Relaxed structures from a DFT study of these cases:
- an O vacancy with added F near the interface of SiO2 on the polar faces of 4H-SiC
- an O vacancy near the interface of SiO2 on the polar faces of 4H-SiC

They can include metastable forms and reference structures, such as a clean host or a free molecule. Learned potentials proposed many of the starting structures, and made any amorphous part.

A periodic cell (C91FH8O62Si120, net moment 1 μB), relaxed in r2SCAN:
282
Lattice="11.0972 0 0 -0.4268 11.089 0 -0.8096 0.6209 25.9901" pbc="T T T"
C 4.068 4.64 0.514
C 4.934 1.633 0.642
C 3.169 7.627 0.635
C 7.956 1.035 0.747
C 1.891 2.382 0.746
C 6.153 6.868 0.696
C 8.273 9.034 0.698
C 2.315 10.561 0.749
C 10.85 0.119 0.752
C 10.012 3.059 0.752
C 7.032 3.887 0.771
C 1.04 5.307 0.774
C 9.172 6.062 0.772
C 0.182 8.294 0.783
C 5.301 9.818 0.782
Si 3.629 2.899 1.23
Si 2.794 5.864 1.22
Si 5.745 5.131 1.293
Si 7.852 7.324 1.34
Si 4.876 8.091 1.333
Si 1.892 8.821 1.338
Si 7.03 10.323 1.277
Si 1.459 0.663 1.369
Si 6.594 2.174 1.35
Si 0.606 3.575 1.363
Si 8.743 4.319 1.364
Si -0.226 6.581 1.385
Si 9.984 9.505 1.364
Si 4.031 11.044 1.356
Si 9.635 1.372 1.481
C 6.595 2.154 3.235
C 3.623 2.901 3.159
C 0.623 3.614 3.245
C 8.74 4.361 3.244
C 5.735 5.115 3.194
C 2.771 5.85 3.15
C 7.88 7.322 3.224
C 4.883 8.076 3.217
C 1.906 8.809 3.227
C 10.003 9.526 3.248
C 7.035 10.314 3.192
C 4.036 11.038 3.237
C 1.471 0.672 3.252
C 9.606 1.395 3.319
C -0.216 6.572 3.256
Si 5.313 3.39 3.841
Si 2.345 4.128 3.819
Si 7.446 5.597 3.846
Si 4.462 6.347 3.836
Si 1.498 7.076 3.844
Si 6.597 8.574 3.835
Si 6.172 0.432 3.859
Si 3.187 1.181 3.852
Si 0.213 1.9 3.911
Si 8.302 2.638 3.88
Si 10.449 4.849 3.875
Si 9.589 7.805 3.872
Si 3.609 9.309 3.863
Si 0.621 10.03 3.873
Si 8.73 10.756 3.89
C 5.316 3.384 5.743
C 2.346 4.127 5.731
C 7.448 5.598 5.74
C 4.462 6.347 5.735
C 1.495 7.076 5.742
C 6.595 8.567 5.735
C 6.173 0.419 5.752
C 3.187 1.175 5.756
C 0.205 1.901 5.787
C 8.301 2.635 5.763
C 10.447 4.853 5.758
C 9.59 7.809 5.759
C 3.611 9.306 5.758
C 0.625 10.033 5.769
C 8.729 10.759 5.773
Si 1.485 0.672 6.4
Si 9.583 1.399 6.383
Si 6.59 2.141 6.376
Si 3.616 2.895 6.386
Si 0.643 3.632 6.378
Si 8.733 4.364 6.369
Si 5.736 5.113 6.363
Si 2.766 5.847 6.38
Si -0.213 6.581 6.368
Si 7.871 7.329 6.36
Si 4.89 8.071 6.374
Si 1.91 8.801 6.387
Si 10.014 9.534 6.394
Si 7.02 10.281 6.394
Si 4.04 11.028 6.39
C 8.736 4.361 8.248
C 5.732 5.114 8.247
C -0.209 6.585 8.246
C 7.868 7.335 8.237
C 1.483 0.674 8.291
C 9.581 1.395 8.257
C 6.586 2.13 8.26
C 3.617 2.889 8.286
C 0.648 3.632 8.258
C 2.763 5.845 8.28
C 4.891 8.068 8.269
C 1.911 8.8 8.279
C 10.015 9.538 8.28
C 7.019 10.283 8.287
C 4.039 11.024 8.288
Si 6.998 3.861 8.842
Si 9.167 6.117 8.83
Si 7.879 0.921 8.918
Si 4.887 1.656 8.942
Si 1.913 2.405 8.927
Si 10.043 3.11 8.854
Si 4.038 4.612 8.921
Si 1.056 5.35 8.913
Si 6.169 6.835 8.892
Si 3.192 7.569 8.919
Si 0.201 8.304 8.903
Si 8.301 9.049 8.906
Si 5.313 9.788 8.925
Si 2.335 10.526 8.918
Si -0.66 11.269 8.91
C 10.055 3.098 10.716
C 6.989 3.851 10.694
C 9.165 6.122 10.681
C 7.882 0.925 10.83
C 1.911 2.412 10.835
C 4.041 4.612 10.829
C 1.055 5.346 10.825
C 6.17 6.833 10.791
C 3.196 7.57 10.827
C 0.197 8.298 10.796
C 8.299 9.048 10.802
C 5.313 9.787 10.831
C 2.33 10.527 10.808
C -0.664 11.277 10.803
C 4.884 1.653 10.872
Si 8.736 4.357 11.113
Si 1.475 0.678 11.418
Si 5.775 5.095 11.399
Si -0.254 6.564 11.406
Si 7.885 7.302 11.398
Si 1.9 8.802 11.427
Si 10.017 9.545 11.405
Si 7.024 10.282 11.449
Si 9.591 1.428 11.461
Si 6.609 2.166 11.459
Si 3.604 2.903 11.507
Si 0.607 3.624 11.464
Si 2.768 5.846 11.463
Si 4.905 8.063 11.472
Si 4.025 11.001 11.486
C 8.742 4.34 12.838
C 1.479 0.679 13.276
C 5.818 5.081 13.281
C -0.282 6.535 13.309
C 7.904 7.273 13.296
C 1.881 8.798 13.303
C 10.019 9.56 13.276
C 7.024 10.281 13.339
C 9.587 1.454 13.442
C 6.623 2.177 13.394
C 0.568 3.627 13.42
C 2.786 5.86 13.371
C 4.922 8.056 13.417
C 4.021 10.982 13.409
C 3.586 2.921 13.472
Si 7.639 5.44 13.812
Si 8.358 2.88 13.896
Si 10.198 4.795 13.865
Si 4.557 6.3 13.936
Si 1.423 7.074 13.909
Si 9.599 7.817 13.861
Si 0.62 10.046 13.898
Si 8.732 10.778 13.944
Si 6.171 0.428 13.975
Si 3.165 1.147 13.976
Si 0.229 1.875 14.006
Si 5.351 3.413 13.974
Si 6.665 8.528 13.977
Si 3.559 9.217 14.044
Si 2.25 4.196 14.054
C 8.722 4.409 15.163
H 1.261 7.149 15.355
O 9.542 7.948 15.493
O 0.672 10.212 15.546
O 6.053 0.43 15.591
O 2.959 1.026 15.609
O 5.514 3.623 15.607
O 4.796 6.163 15.567
O 6.991 8.565 15.611
O 8.737 10.521 15.578
O 0.432 1.66 15.668
O 1.997 4.477 15.672
O 3.329 8.943 15.662
Si 8.49 9.009 16.147
Si 1.532 0.543 16.238
H 8.702 4.449 16.249
Si 5.189 4.912 16.534
H 10.396 1.741 17.099
Si 2.402 5.129 17.11
O 2.445 6.746 17.102
Si 3.08 8.242 17.121
Si 6.218 0.741 17.154
O 7.441 1.783 17.317
O 3.883 4.566 17.423
O 6.28 5.278 17.665
O 8.76 8.951 17.715
O 4.88 1.443 17.759
O 4.543 8.174 17.795
O 1.217 11.496 17.841
O 6.085 10.399 17.871
O 10.007 1.51 17.955
O 2.089 9.099 18.074
O 1.502 4.581 18.337
Si 8.6 2.139 18.387
O 8.727 3.76 18.528
Si 5.582 9.06 18.643
O 8.954 6.466 18.703
Si 8.393 7.972 18.945
O 6.781 8.055 19.049
Si 1.474 10.315 18.953
Si 4.557 2.208 19.156
O 2.996 2.603 19.291
Si 5.886 5.031 19.261
O 5.497 3.474 19.416
Si 8.706 5.063 19.493
Si 1.882 3.703 19.662
H 4.834 5.924 19.736
O 0.067 9.995 19.672
O 8.147 1.431 19.773
O 4.858 9.55 19.988
O 7.231 5.223 20.145
O 0.525 2.988 20.187
O 2.506 10.662 20.175
O 4.968 1.158 20.306
O 9.049 8.561 20.285
O 9.794 4.851 20.664
Si 4.057 10.757 20.679
Si 10.088 9.668 20.834
O 2.423 4.654 20.889
Si 8.662 1.146 21.273
Si -0.513 3.579 21.298
O 9.24 10.962 21.309
O 9.524 2.449 21.718
O 1.013 6.676 21.782
O -0.257 9.003 22.106
O 7.344 0.919 22.207
Si 1.632 5.233 22.192
O 4.513 10.657 22.232
O 0.415 4.175 22.504
Si 0.14 7.6 22.79
Si 5.612 11.529 23.064
O 9.926 6.744 23.2
O 2.519 5.507 23.521
O 5.213 1.593 23.804
Si 8.613 6.056 23.873
O 8.578 4.407 24.038
O 1.101 7.897 24.071
O 4.108 3.711 24.237
O 9.739 2.06 24.31
O 5.075 6.003 24.311
O 3.904 8.177 24.267
O 6.648 8.279 24.276
O 2.351 10.101 24.326
O 8.693 10.402 24.328
O 6.141 10.678 24.32
O -0.012 11.273 24.321
O 2.628 1.578 24.361
Si 3.673 5.186 24.615
Si 4.077 2.209 24.746
Si 5.295 7.53 24.82
Si 2.406 8.548 24.768
Si 7.302 9.7 24.841
Si 1.488 11.322 24.895
Si 9.62 11.656 24.876
Si 8.741 3.132 25.026
O 7.421 2.119 25.339
F 0.155 5.731 25.333
O 8.561 6.788 25.333
H 1.003 3.008 25.64
H 6.236 4.485 25.667
H -0.642 8.878 25.677
H 4.459 10.447 25.679

A periodic cell (C91FH8O62Si120, charge -1), relaxed in r2SCAN:
282
Lattice="11.0972 0 0 -0.4268 11.089 0 -0.8096 0.6209 25.9901" pbc="T T T"
C 4.056 4.652 0.523
C 4.931 1.64 0.653
C 1.88 2.408 0.748
C 9.99 3.078 0.738
C 6.152 6.873 0.713
C 3.16 7.636 0.652
C 8.272 9.042 0.709
C 10.838 0.14 0.758
C 7.939 1.037 0.774
C 7.022 3.901 0.798
C 9.21 6.062 0.807
C 0.177 8.31 0.817
C 5.295 9.821 0.792
C 2.306 10.576 0.756
C 1.037 5.379 0.858
Si 3.615 2.919 1.23
Si 2.705 5.86 1.208
Si 0.621 3.693 1.299
Si 5.725 5.14 1.309
Si 7.87 7.32 1.336
Si 4.863 8.09 1.343
Si 1.885 8.83 1.349
Si 7.023 10.326 1.289
Si 1.451 0.695 1.37
Si 6.585 2.188 1.369
Si 8.738 4.331 1.387
Si -0.16 6.56 1.42
Si 9.986 9.517 1.376
Si 4.023 11.053 1.361
Si 9.631 1.4 1.485
C 3.619 2.915 3.166
C 0.614 3.622 3.241
C 5.735 5.128 3.213
C 2.797 5.872 3.186
C 7.882 7.331 3.23
C 4.883 8.088 3.232
C 1.905 8.822 3.242
C 7.033 10.324 3.205
C 4.032 11.049 3.246
C 1.466 0.686 3.257
C 9.601 1.411 3.326
C 6.59 2.167 3.254
C 8.739 4.371 3.266
C -0.233 6.606 3.308
C 9.998 9.544 3.263
Si 5.306 3.406 3.848
Si 2.334 4.152 3.81
Si 6.597 8.581 3.836
Si 6.168 0.443 3.864
Si 3.181 1.197 3.851
Si 0.213 1.927 3.907
Si 8.301 2.653 3.889
Si 10.458 4.867 3.878
Si 7.447 5.608 3.853
Si 4.46 6.358 3.853
Si 1.5 7.079 3.854
Si 9.588 7.82 3.89
Si 3.606 9.319 3.868
Si 0.62 10.044 3.876
Si 8.73 10.773 3.893
C 2.345 4.138 5.74
C 6.597 8.579 5.744
C 6.172 0.431 5.762
C 3.186 1.187 5.763
C 0.203 1.911 5.796
C 8.3 2.647 5.777
C 5.315 3.397 5.756
C 10.448 4.864 5.773
C 7.451 5.611 5.754
C 4.471 6.362 5.76
C 1.498 7.09 5.761
C 9.584 7.829 5.783
C 3.612 9.317 5.77
C 0.624 10.045 5.779
C 8.727 10.774 5.782
Si 1.483 0.685 6.401
Si 9.585 1.412 6.386
Si 6.589 2.154 6.379
Si 3.613 2.909 6.386
Si 0.643 3.644 6.378
Si 8.737 4.377 6.373
Si 5.74 5.127 6.371
Si 2.769 5.859 6.382
Si -0.213 6.594 6.369
Si 7.871 7.343 6.368
Si 4.893 8.083 6.38
Si 1.91 8.812 6.391
Si 10.013 9.549 6.4
Si 7.021 10.293 6.395
Si 4.038 11.04 6.391
C 1.484 0.685 8.299
C 9.583 1.406 8.266
C 6.588 2.141 8.269
C 3.619 2.9 8.294
C 0.649 3.642 8.267
C 8.738 4.371 8.259
C 5.736 5.124 8.26
C 2.766 5.856 8.29
C -0.208 6.596 8.256
C 7.868 7.346 8.25
C 4.894 8.081 8.28
C 1.912 8.813 8.289
C 10.017 9.552 8.292
C 7.021 10.294 8.295
C 4.04 11.036 8.295
Si 7.001 3.871 8.847
Si 9.169 6.128 8.834
Si 7.881 0.932 8.92
Si 4.889 1.667 8.942
Si 1.915 2.416 8.928
Si 10.046 3.121 8.857
Si 4.04 4.622 8.923
Si 1.059 5.361 8.914
Si 6.171 6.845 8.897
Si 3.194 7.581 8.921
Si 0.203 8.315 8.906
Si 8.303 9.06 8.909
Si 5.315 9.8 8.928
Si 2.336 10.538 8.92
Si -0.658 11.281 8.914
C 10.058 3.107 10.724
C 6.993 3.859 10.703
C 9.169 6.13 10.688
C 7.886 0.934 10.838
C 1.915 2.421 10.841
C 4.045 4.621 10.836
C 1.059 5.355 10.831
C 6.173 6.842 10.799
C 3.2 7.581 10.833
C 0.2 8.308 10.803
C 8.303 9.057 10.809
C 5.317 9.797 10.837
C 2.333 10.537 10.814
C -0.661 11.287 10.812
C 4.888 1.663 10.878
Si 8.74 4.366 11.116
Si 1.479 0.688 11.421
Si 5.779 5.104 11.401
Si -0.25 6.573 11.407
Si 7.889 7.311 11.399
Si 1.904 8.812 11.429
Si 10.02 9.555 11.408
Si 7.029 10.29 11.45
Si 9.594 1.437 11.464
Si 6.613 2.175 11.461
Si 3.609 2.912 11.507
Si 0.611 3.633 11.465
Si 2.772 5.856 11.463
Si 4.908 8.073 11.472
Si 4.028 11.01 11.485
C 8.747 4.347 12.843
C 1.484 0.687 13.282
C 5.824 5.089 13.285
C -0.277 6.543 13.312
C 7.909 7.28 13.3
C 1.886 8.806 13.308
C 10.024 9.568 13.282
C 7.03 10.287 13.341
C 6.627 2.183 13.401
C 0.573 3.635 13.424
C 2.792 5.87 13.372
C 4.927 8.065 13.419
C 4.025 10.99 13.409
C 9.592 1.461 13.451
C 3.592 2.929 13.474
Si 7.644 5.448 13.815
Si 8.363 2.888 13.901
Si 10.204 4.803 13.868
Si 4.563 6.309 13.935
Si 1.428 7.082 13.909
Si 9.605 7.823 13.862
Si 0.626 10.054 13.9
Si 8.737 10.785 13.949
Si 6.175 0.431 13.97
Si 3.171 1.156 13.976
Si 0.234 1.883 14.01
Si 5.356 3.421 13.976
Si 2.259 4.203 14.047
Si 6.67 8.534 13.977
Si 3.566 9.227 14.043
C 8.727 4.418 15.168
H 1.265 7.157 15.356
O 9.548 7.951 15.495
O 0.679 10.218 15.55
O 6.056 0.405 15.586
O 2.967 1.034 15.611
O 5.518 3.631 15.612
O 4.807 6.176 15.567
O 6.996 8.566 15.613
O 8.74 10.521 15.585
O 0.44 1.668 15.675
O 2.016 4.484 15.665
O 3.343 8.958 15.665
Si 8.494 9.008 16.149
Si 1.541 0.55 16.239
H 8.707 4.458 16.254
Si 5.203 4.926 16.533
Si 6.234 0.716 17.144
H 10.408 1.726 17.104
Si 2.417 5.144 17.096
O 2.453 6.759 17.093
Si 3.095 8.251 17.119
O 7.452 1.763 17.295
O 3.898 4.59 17.425
O 6.297 5.289 17.662
O 8.763 8.937 17.716
O 4.897 1.41 17.752
O 4.556 8.168 17.795
O 1.227 11.499 17.841
O 10.007 1.474 17.949
O 6.113 10.378 17.865
O 2.106 9.105 18.075
O 1.508 4.586 18.307
Si 8.602 2.109 18.378
O 8.726 3.73 18.509
Si 5.598 9.05 18.646
O 8.958 6.438 18.678
Si 8.407 7.946 18.939
Si 1.483 10.318 18.952
Si 4.579 2.195 19.139
O 6.794 8.042 19.061
O 3.024 2.602 19.239
Si 5.91 5.018 19.256
O 5.53 3.456 19.381
Si 8.725 5.035 19.474
Si 1.905 3.694 19.617
H 4.857 5.9 19.748
O 0.073 9.992 19.661
O 8.138 1.393 19.755
O 4.865 9.554 19.98
O 0.551 2.94 20.091
O 7.256 5.202 20.139
O 2.512 10.664 20.174
O 4.973 1.157 20.303
O 9.088 8.512 20.274
O 9.834 4.806 20.617
Si 4.063 10.757 20.681
O 2.448 4.65 20.834
Si -0.993 9.637 20.828
Si -0.475 3.515 21.219
Si 8.659 1.107 21.257
O 9.223 10.912 21.291
O 9.557 2.399 21.659
O 0.979 6.616 21.776
O -0.215 8.984 22.087
O 7.345 0.904 22.196
Si 1.655 5.188 22.162
O 4.515 10.65 22.229
O 0.484 4.071 22.399
Si 0.136 7.571 22.782
O 9.83 6.803 23.143
Si 5.617 11.516 23.071
O 2.527 5.463 23.493
O 5.219 1.582 23.802
O 8.414 4.426 24.034
O 1.092 7.812 24.075
O 4.117 3.703 24.247
O 9.641 2.057 24.29
Si 9.387 5.744 24.289
O 5.053 6.005 24.312
O 3.896 8.189 24.29
O 6.672 8.239 24.31
O 2.262 10.06 24.31
O 8.695 10.396 24.337
O 6.146 10.642 24.305
O -0.03 11.342 24.319
O 2.656 1.548 24.356
F -0.35 4.969 24.557
Si 3.662 5.176 24.631
Si 4.088 2.202 24.76
Si 5.29 7.523 24.841
Si 2.379 8.519 24.792
Si 7.311 9.677 24.852
Si 1.471 11.32 24.903
Si 9.594 11.677 24.886
Si 8.653 3.13 25.026
O 7.349 2.119 25.356
O 8.641 6.701 25.355
H 1.011 3.026 25.641
H 6.235 4.511 25.694
H -0.648 8.869 25.712
H 4.453 10.446 25.689

A periodic cell (C91FH8O62Si120, net moment 1 μB), relaxed in r2SCAN:
282
Lattice="11.0972 0 0 -0.4268 11.089 0 -0.8096 0.6209 25.9901" pbc="T T T"
C 4.064 4.644 0.521
C 4.932 1.636 0.649
C 3.165 7.63 0.647
C 1.887 2.392 0.742
C 9.996 3.068 0.738
C 6.153 6.867 0.704
C 8.273 9.037 0.701
C 10.843 0.13 0.753
C 7.944 1.035 0.759
C 7.029 3.894 0.786
C 9.206 6.061 0.798
C 0.18 8.306 0.808
C 5.298 9.819 0.783
C 2.312 10.564 0.75
C 1.052 5.362 0.991
Si 3.625 2.905 1.235
Si 2.789 5.872 1.233
Si 0.606 3.609 1.331
Si 5.74 5.135 1.306
Si 7.862 7.323 1.335
Si 4.875 8.092 1.339
Si 7.026 10.323 1.282
Si 1.456 0.674 1.369
Si 6.588 2.18 1.363
Si 8.738 4.324 1.384
Si -0.212 6.602 1.446
Si 1.891 8.828 1.353
Si 9.98 9.516 1.375
Si 4.028 11.047 1.361
Si 9.629 1.382 1.484
C 6.593 2.161 3.246
C 3.622 2.908 3.164
C 0.618 3.618 3.243
C 5.737 5.122 3.206
C 2.787 5.863 3.18
C 7.883 7.326 3.225
C 4.885 8.083 3.224
C 1.907 8.817 3.239
C 7.035 10.32 3.197
C 4.035 11.044 3.241
C 1.47 0.679 3.253
C 9.604 1.405 3.321
C 8.741 4.367 3.258
C -0.225 6.597 3.308
C 10 9.538 3.258
Si 2.342 4.137 3.823
Si 6.598 8.579 3.838
Si 6.171 0.438 3.865
Si 3.185 1.188 3.856
Si 0.213 1.91 3.913
Si 8.301 2.645 3.89
Si 5.311 3.398 3.85
Si 10.452 4.857 3.887
Si 7.447 5.603 3.856
Si 4.47 6.355 3.854
Si 1.503 7.083 3.865
Si 9.582 7.821 3.895
Si 3.61 9.316 3.871
Si 0.62 10.039 3.881
Si 8.729 10.767 3.896
C 2.346 4.133 5.739
C 7.45 5.606 5.75
C 6.597 8.575 5.74
C 6.173 0.426 5.758
C 3.188 1.182 5.761
C 0.205 1.908 5.792
C 8.302 2.643 5.772
C 5.316 3.392 5.751
C 10.449 4.859 5.771
C 4.468 6.355 5.751
C 1.499 7.085 5.76
C 9.587 7.822 5.778
C 3.613 9.313 5.767
C 0.626 10.041 5.777
C 8.729 10.769 5.779
Si 1.485 0.68 6.406
Si 9.584 1.408 6.389
Si 6.59 2.148 6.383
Si 3.616 2.902 6.392
Si 0.644 3.639 6.386
Si 8.735 4.371 6.378
Si 5.739 5.12 6.373
Si 2.769 5.854 6.39
Si -0.212 6.59 6.377
Si 7.87 7.338 6.371
Si 4.893 8.079 6.383
Si 1.912 8.81 6.397
Si 10.014 9.545 6.404
Si 7.021 10.288 6.399
Si 4.041 11.036 6.396
C 7.868 7.343 8.248
C 1.484 0.682 8.298
C 9.584 1.403 8.264
C 6.588 2.138 8.267
C 3.619 2.896 8.293
C 0.65 3.639 8.266
C 8.738 4.368 8.257
C 5.735 5.121 8.256
C 2.766 5.852 8.289
C -0.208 6.593 8.255
C 4.894 8.077 8.277
C 1.913 8.809 8.288
C 10.017 9.548 8.29
C 7.021 10.291 8.293
C 4.04 11.032 8.294
Si 7 3.868 8.85
Si 9.168 6.124 8.838
Si 7.881 0.929 8.924
Si 4.889 1.663 8.947
Si 1.916 2.412 8.933
Si 10.046 3.118 8.861
Si 4.04 4.619 8.928
Si 1.059 5.357 8.92
Si 6.171 6.842 8.901
Si 3.195 7.577 8.926
Si 0.203 8.312 8.911
Si 8.303 9.057 8.913
Si 5.315 9.796 8.932
Si 2.337 10.535 8.925
Si -0.658 11.278 8.917
C 10.057 3.105 10.723
C 6.992 3.857 10.702
C 9.168 6.129 10.688
C 7.885 0.932 10.837
C 1.914 2.419 10.841
C 4.045 4.619 10.836
C 1.058 5.353 10.831
C 6.173 6.839 10.799
C 3.199 7.578 10.833
C 0.2 8.305 10.803
C 8.303 9.055 10.809
C 5.316 9.794 10.837
C 2.333 10.534 10.814
C -0.662 11.284 10.811
C 4.887 1.66 10.877
Si 8.739 4.364 11.12
Si 1.478 0.685 11.424
Si 5.778 5.101 11.405
Si -0.251 6.571 11.412
Si 7.888 7.309 11.404
Si 1.903 8.809 11.433
Si 10.02 9.553 11.412
Si 9.594 1.435 11.467
Si 6.613 2.172 11.465
Si 3.608 2.91 11.512
Si 0.61 3.631 11.47
Si 2.771 5.854 11.468
Si 4.908 8.07 11.477
Si 7.028 10.288 11.454
Si 4.027 11.008 11.49
C 8.746 4.346 12.844
C 1.483 0.686 13.282
C 5.822 5.088 13.287
C -0.278 6.542 13.315
C 7.908 7.279 13.302
C 1.885 8.805 13.309
C 10.023 9.567 13.283
C 7.029 10.286 13.343
C 9.591 1.46 13.449
C 6.626 2.183 13.401
C 0.572 3.634 13.426
C 2.79 5.868 13.375
C 4.926 8.063 13.421
C 4.024 10.988 13.411
C 3.59 2.928 13.475
Si 7.643 5.446 13.818
Si 8.362 2.887 13.902
Si 10.202 4.802 13.871
Si 4.561 6.307 13.94
Si 1.427 7.081 13.914
Si 9.603 7.823 13.867
Si 0.625 10.053 13.903
Si 6.174 0.431 13.975
Si 3.17 1.155 13.978
Si 0.233 1.882 14.011
Si 5.354 3.419 13.979
Si 6.669 8.534 13.982
Si 3.564 9.225 14.047
Si 8.736 10.785 13.95
Si 2.256 4.202 14.055
C 8.725 4.416 15.169
H 1.265 7.156 15.36
O 9.547 7.955 15.499
O 6.052 0.416 15.59
O 2.966 1.034 15.611
O 5.517 3.629 15.613
O 4.802 6.172 15.571
O 6.995 8.57 15.616
O 0.678 10.219 15.551
O 8.74 10.527 15.584
O 0.438 1.668 15.674
O 2.009 4.483 15.673
O 3.34 8.952 15.667
Si 1.54 0.552 16.239
Si 8.494 9.014 16.152
H 8.705 4.457 16.255
Si 5.198 4.922 16.537
Si 6.228 0.729 17.149
H 10.406 1.734 17.108
Si 2.412 5.139 17.107
O 2.451 6.755 17.104
Si 3.092 8.249 17.123
O 7.449 1.774 17.3
O 3.893 4.58 17.429
O 6.29 5.288 17.666
O 8.764 8.955 17.72
O 4.892 1.43 17.759
O 4.554 8.173 17.799
O 1.228 11.507 17.841
O 6.101 10.392 17.872
O 10.01 1.497 17.958
O 2.103 9.108 18.076
O 1.509 4.585 18.328
Si 8.6 2.128 18.378
O 8.723 3.749 18.512
Si 5.594 9.058 18.648
O 8.958 6.459 18.684
Si 8.405 7.966 18.944
Si 1.484 10.324 18.949
O 6.793 8.056 19.064
Si 4.576 2.205 19.151
O 3.017 2.603 19.272
Si 5.9 5.029 19.261
O 5.519 3.469 19.404
Si 8.714 5.055 19.473
Si 1.899 3.696 19.641
H 4.847 5.915 19.747
O 0.074 10.004 19.661
O 8.138 1.417 19.761
O 4.864 9.554 19.988
O 0.546 2.958 20.146
O 7.248 5.22 20.142
O 2.51 10.669 20.176
O 4.977 1.16 20.309
O 9.081 8.538 20.282
O 9.821 4.834 20.623
Si 4.061 10.761 20.678
Si -0.996 9.665 20.824
O 2.435 4.648 20.871
Si -0.498 3.549 21.245
Si 8.658 1.132 21.259
O 9.233 10.945 21.299
O 9.535 2.433 21.686
O 1.005 6.656 21.781
O -0.217 9.016 22.094
O 7.347 0.912 22.205
Si 1.64 5.212 22.176
O 4.508 10.656 22.233
O 0.427 4.142 22.45
Si 0.138 7.602 22.768
O 9.835 6.81 23.111
Si 5.616 11.517 23.063
O 2.508 5.481 23.519
O 5.228 1.581 23.815
O 8.507 4.425 24.026
O 1.06 7.817 24.103
O 4.101 3.698 24.241
O 9.682 2.053 24.295
Si 9.396 5.783 24.271
O 5.065 5.992 24.311
O 3.889 8.162 24.282
O 6.673 8.232 24.304
O 2.28 10.052 24.307
O 8.697 10.389 24.333
O 6.143 10.639 24.301
O -0.023 11.31 24.32
O 2.652 1.543 24.356
Si 3.667 5.174 24.619
F -0.298 5.173 24.734
Si 4.086 2.196 24.754
Si 5.293 7.516 24.828
Si 2.379 8.512 24.78
Si 7.308 9.675 24.841
Si 1.479 11.308 24.895
Si 9.604 11.66 24.878
Si 8.686 3.118 25.018
O 7.375 2.12 25.343
O 8.663 6.734 25.35
H 1.015 3.007 25.635
H 6.239 4.502 25.681
H -0.649 8.871 25.704
H 4.457 10.445 25.68
